First-principles data

crystal	symmetry	system	functional	density of states within about 0.4 eV of the Fermi level [states/eV per atom]
Y3FeAl3Sn2	P-62m	neutral Y-on-Al antisite, 27-atom cell	GGA-PBEsol	0.493